Relaxed structures from a DFT study of these cases:
- interstitial O in AuAl2 (Fm-3m)
- off-center O on Au's site in AuAl2 (Fm-3m)
- interstitial O next to a vacancy of Al in AuAl2 (Fm-3m)
- O at a vacancy of Au near Au on Al's site in AuAl2 (Fm-3m)

They can include metastable forms and reference structures, such as a clean host or a free molecule. Learned potentials proposed many of the starting structures, and made any amorphous part.

A periodic cell (Al127Au64O), relaxed in r2SCAN:
192
Lattice="0 12.0247 12.0247 12.0247 0 12.0247 12.0247 12.0247 0" pbc="T T T"
Au 3.037 3.046 0.013
Au 1.165 1.081 1.165
Al 10.735 10.532 1.223
Al 4.513 4.508 1.541
Al 7.491 7.488 1.517
Au 9.13 11.996 2.867
Au 0.013 3.046 3.037
Au 6.038 3.023 3.026
Au 3.02 6.033 3.02
Au 9.03 6.021 3.01
Au 3.092 0.026 3.092
Al 1.541 4.508 4.513
Al 4.526 4.528 4.526
Al 7.531 4.53 4.528
Al 4.522 7.53 4.522
Al 7.529 7.53 4.511
Al 10.546 7.547 4.484
Al 7.556 10.546 4.462
Al 10.542 10.531 4.491
Al 13.542 10.527 4.538
Al 10.54 13.51 4.477
Al 13.549 13.551 4.491
Al 4.55 1.546 4.55
Au 6.035 0.004 6.035
Au 3.026 3.023 6.038
Au 9.027 3.016 6.02
Au 6.025 6.034 6.025
Au 12.028 6.023 6.007
Au 9.03 9.042 6.002
Au 6.008 12.014 6.008
Au 12.036 12.034 6.004
Au 9.015 14.994 5.985
Au 12.025 18.01 5.993
Al 7.541 1.505 7.541
Al 4.528 4.53 7.531
Al 7.526 4.518 7.526
Al 10.527 4.521 7.523
Al 1.517 7.488 7.491
Al 4.511 7.53 7.529
Al 7.519 7.543 7.519
Al 10.525 7.529 7.505
Al 13.527 7.518 7.515
Al 7.513 10.526 7.513
Al 10.529 10.532 7.511
Al 13.534 10.525 7.518
Al 16.54 10.525 7.523
Al 7.51 13.511 7.51
Al 10.523 13.521 7.51
Al 13.537 13.533 7.511
Al 16.548 13.53 7.53
Al 10.515 16.503 7.5
Al 13.529 16.536 7.524
Al 4.462 10.546 7.556
Au 6.02 3.016 9.027
Au 12.033 3.01 9.04
Au 3.01 6.021 9.03
Au 9.019 6.037 9.019
Au 6.002 9.042 9.03
Au 12.029 9.024 9.016
Au 9.019 12.025 9.019
Au 15.034 12.028 9.02
Au 5.985 14.994 9.015
Au 12.026 15.027 9.018
Au 8.998 17.996 8.998
Au 9.062 0.005 9.062
Au 2.867 11.996 9.13
Al 10.498 1.59 10.498
Al 7.523 4.521 10.527
Al 13.532 4.519 10.535
Al 10.523 4.551 10.523
Al 4.484 7.547 10.546
Al 7.505 7.529 10.525
Al 10.525 7.532 10.525
Al 13.531 7.521 10.521
Al 16.529 7.514 10.523
Al 4.491 10.531 10.542
Al 7.511 10.532 10.529
Al 10.524 10.525 10.524
Al 13.527 10.526 10.525
Al 16.534 10.522 10.52
Al 19.516 10.518 10.527
Al 4.477 13.51 10.54
Al 7.51 13.521 10.523
Al 10.521 13.524 10.521
Al 13.528 13.527 10.522
Al 16.537 13.533 10.522
Al 19.533 13.532 10.528
Al 7.5 16.503 10.515
Al 10.517 16.521 10.517
Al 13.529 16.537 10.522
Al 16.535 16.54 10.53
Al 10.502 19.477 10.502
Al 13.517 19.558 10.515
Al 1.223 10.532 10.735
O 11.611 22.792 11.611
Au 9.04 3.01 12.033
Au 6.007 6.023 12.028
Au 12.033 6.024 12.033
Au 9.016 9.024 12.029
Au 15.033 9.023 12.025
Au 6.004 12.034 12.036
Au 12.024 12.026 12.024
Au 18.043 12.026 12.024
Au 9.018 15.027 12.026
Au 15.032 15.032 12.024
Au 5.993 18.01 12.025
Au 12.022 18.035 12.022
Au 14.973 21.099 12.039
Al 10.535 4.519 13.532
Al 13.54 4.5 13.54
Al 7.515 7.518 13.527
Al 10.521 7.521 13.531
Al 13.536 7.519 13.536
Al 16.538 7.521 13.524
Al 4.538 10.527 13.542
Al 7.518 10.525 13.534
Al 10.525 10.526 13.527
Al 13.527 10.522 13.527
Al 16.539 10.526 13.528
Al 19.559 10.502 13.5
Al 7.511 13.533 13.537
Al 10.522 13.527 13.528
Al 13.526 13.529 13.526
Al 16.532 13.522 13.523
Al 19.554 13.525 13.511
Al 4.491 13.551 13.549
Al 22.68 13.551 13.476
Al 7.524 16.536 13.529
Al 10.522 16.537 13.529
Al 13.526 16.53 13.526
Al 16.538 16.534 13.53
Al 19.538 16.532 13.525
Al 13.517 19.532 13.517
Al 10.515 19.558 13.517
Al 16.518 19.558 13.52
Al 13.663 22.606 13.663
Au 12.025 9.023 15.033
Au 18.042 9.028 15.032
Au 9.02 12.028 15.034
Au 15.029 12.025 15.029
Au 12.024 15.032 15.032
Au 18.043 15.013 15.025
Au 15.027 18.036 15.027
Au 21.042 18.033 15.03
Au 18.043 21.039 15.038
Au 12.039 21.099 14.973
Al 10.523 7.514 16.529
Al 13.524 7.521 16.538
Al 7.523 10.525 16.54
Al 10.52 10.522 16.534
Al 13.528 10.526 16.539
Al 16.532 10.525 16.532
Al 7.53 13.53 16.548
Al 10.522 13.533 16.537
Al 13.523 13.522 16.532
Al 16.535 13.523 16.535
Al 19.569 13.479 16.484
Al 10.53 16.54 16.535
Al 13.53 16.534 16.538
Al 16.532 16.519 16.532
Al 19.535 16.519 16.526
Al 22.532 16.529 16.535
Al 16.531 19.532 16.531
Al 19.538 19.529 16.537
Al 13.52 19.558 16.518
Al 16.569 22.536 16.569
Au 15.032 9.028 18.042
Au 12.024 12.026 18.043
Au 15.025 15.013 18.043
Au 18.033 18.023 18.033
Au 15.038 21.039 18.043
Au 21.04 21.039 18.036
Al 10.527 10.518 19.516
Al 10.528 13.532 19.533
Al 13.525 16.532 19.538
Al 16.526 16.519 19.535
Al 19.525 16.493 19.525
Al 16.537 19.529 19.538
Al 19.535 19.531 19.535
Al 22.522 19.49 19.506
Al 13.5 10.502 19.559
Al 13.511 13.525 19.554
Al 16.484 13.479 19.569
Al 19.56 22.551 19.56
Au 15.03 18.033 21.042
Au 18.036 21.039 21.04
Au 24.038 20.979 20.979
Al 22.402 22.326 22.402
Al 16.535 16.529 22.532
Al 19.506 19.49 22.522
Al 13.476 13.551 22.68
Au 20.979 20.979 24.038

A periodic cell (Al127Au64O), relaxed in r2SCAN:
192
Lattice="0 12.0247 12.0247 12.0247 0 12.0247 12.0247 12.0247 0" pbc="T T T"
Au 1.159 1.236 1.178
Al 4.5 4.493 1.528
Al 7.466 7.452 1.539
Al 10.359 10.309 1.584
Au 5.999 2.979 3.019
Au 3.009 6.013 3.013
Au 9.005 5.98 3.028
Au 6.007 9.015 3.011
Au 12.02 9.013 3.02
Al 4.496 1.486 4.514
Al 1.525 4.525 4.532
Al 4.514 4.507 4.52
Al 7.511 4.481 4.531
Al 4.516 7.509 4.518
Al 7.515 7.513 4.516
Al 10.517 7.492 4.522
Al 7.536 10.535 4.483
Al 10.529 10.533 4.516
Al 13.504 10.518 4.484
Al 10.519 13.532 4.504
Al 13.513 13.54 4.473
Au 9.018 2.979 6.039
Au 0 6.022 6.02
Au 6.016 6.007 6.023
Au 3.015 9.015 6.004
Au 9.023 9.023 6.005
Au 15.025 9.028 6.005
Au 12.024 12.034 6
Au 18.045 12.018 6.031
Au 15.036 15.022 6.019
Al 4.518 4.504 7.528
Al 7.519 4.499 7.527
Al 10.529 4.492 7.532
Al 1.503 7.526 7.523
Al 4.508 7.516 7.521
Al 7.52 7.515 7.515
Al 10.523 7.515 7.514
Al 13.519 7.521 7.508
Al 4.521 10.527 7.5
Al 7.519 10.527 7.505
Al 10.523 10.525 7.512
Al 13.523 10.53 7.508
Al 16.529 10.526 7.518
Al 7.522 13.523 7.502
Al 10.52 13.534 7.51
Al 13.525 13.526 7.512
Al 16.542 13.525 7.525
Al 10.524 16.532 7.513
Al 13.53 16.537 7.518
Al 7.553 1.463 7.571
Au 9.023 6.012 9.021
Au 0.002 9.044 9.043
Au 6.017 9.022 9.013
Au 12.024 9.023 9.015
Au 18.032 9.023 9.012
Au 9.02 12.027 9.013
Au 15.027 12.027 9.019
Au 12.023 15.031 9.017
Au 18.048 15.02 9.031
Au 15.031 18.039 9.025
Al 1.661 10.458 10.337
Al 7.52 4.511 10.532
Al 10.535 4.523 10.52
Al 13.535 4.516 10.516
Al 4.49 7.544 10.534
Al 7.513 7.519 10.519
Al 10.525 7.522 10.522
Al 13.53 7.521 10.515
Al 16.527 7.518 10.522
Al 4.545 10.534 10.515
Al 7.521 10.526 10.516
Al 10.524 10.527 10.52
Al 13.525 10.523 10.52
Al 16.534 10.525 10.52
Al 19.547 10.498 10.543
Al 4.521 13.542 10.501
Al 7.516 13.534 10.51
Al 10.521 13.527 10.519
Al 13.524 13.529 10.522
Al 16.533 13.526 10.525
Al 19.548 13.528 10.543
Al 7.518 16.525 10.517
Al 10.518 16.534 10.518
Al 13.526 16.531 10.522
Al 16.537 16.535 10.523
Al 10.502 19.533 10.521
Al 13.515 19.52 10.533
Al 10.585 1.547 10.564
Au 9.047 3.008 12.034
Au 6.003 6.028 12.024
Au 12.035 6.019 12.023
Au 20.936 8.916 12.025
Au 9.016 9.023 12.02
Au 15.03 9.022 12.023
Au 2.941 9.09 12.032
Au 6.01 12.038 12.018
Au 12.022 12.026 12.023
Au 18.04 12.026 12.023
Au 9.017 15.028 12.023
Au 15.029 15.034 12.023
Au 5.984 18.003 12.025
Au 12.019 18.036 12.026
O 11.52 22.756 12.284
Al 13.162 22.699 13.209
Al 10.523 4.543 13.535
Al 13.535 4.476 13.52
Al 7.504 7.531 13.523
Al 10.524 7.526 13.525
Al 13.531 7.512 13.531
Al 16.525 7.511 13.524
Al 4.498 10.538 13.515
Al 7.511 10.531 13.522
Al 10.523 10.524 13.524
Al 13.525 10.524 13.522
Al 16.531 10.521 13.528
Al 19.511 10.512 13.515
Al 4.459 13.525 13.512
Al 7.507 13.525 13.53
Al 10.519 13.525 13.527
Al 13.526 13.529 13.524
Al 16.534 13.531 13.523
Al 19.545 13.534 13.517
Al 22.639 13.579 13.529
Al 7.501 16.508 13.534
Al 10.516 16.525 13.533
Al 13.524 16.539 13.525
Al 16.532 16.545 13.52
Al 19.542 16.545 13.522
Al 10.499 19.486 13.539
Al 13.511 19.574 13.528
Al 16.502 19.576 13.507
Au 9.012 6.037 15.032
Au 6.004 9.038 15.023
Au 12.027 9.022 15.031
Au 9.018 12.026 15.031
Au 15.031 12.027 15.026
Au 21.094 12.034 14.962
Au 12.023 15.029 15.03
Au 18.039 15.037 15.019
Au 15.024 18.05 15.017
Au 15 24.031 15.014
Au 12.013 3.079 15.085
Al 10.522 7.531 16.542
Al 13.525 7.519 16.535
Al 7.515 10.527 16.538
Al 10.524 10.528 16.535
Al 13.532 10.523 16.528
Al 16.535 10.527 16.527
Al 7.517 13.515 16.547
Al 10.521 13.526 16.538
Al 13.531 13.531 16.529
Al 16.542 13.53 16.521
Al 19.559 13.52 16.501
Al 13.525 16.542 16.526
Al 16.54 16.55 16.518
Al 19.538 16.539 16.522
Al 13.522 19.535 16.537
Al 16.529 19.55 16.52
Al 19.535 19.562 16.534
Al 16.517 22.559 16.524
Al 10.518 16.51 16.552
Al 22.527 16.566 16.551
Au 9.022 9.036 18.043
Au 12.028 12.031 18.039
Au 18.049 12.027 18.017
Au 15.039 15.043 18.013
Au 21.04 15.033 18.027
Au 12.023 18.02 18.048
Au 18.037 18.051 18.024
Al 10.535 10.525 19.547
Al 13.531 10.522 19.492
Al 13.541 13.547 19.525
Al 16.55 13.546 19.509
Al 13.538 16.525 19.539
Al 16.537 16.541 19.522
Al 19.539 16.543 19.52
Al 16.534 19.546 19.529
Al 19.544 19.549 19.532
Al 10.534 13.513 19.56
Al 22.554 19.555 19.553
Al 19.579 22.565 19.589
Au 15.047 12.062 21.015
Au 18.048 15.036 21.021
Au 15.031 18.047 21.029
Au 21.043 18.031 21.03
Au 12.052 15.015 21.061
Au 21.148 24.019 21.172
Al 16.542 16.54 22.505
Al 19.49 19.488 22.513
Al 13.491 13.46 22.658
Al 22.652 22.468 22.732
Au 15.074 15.072 24.012
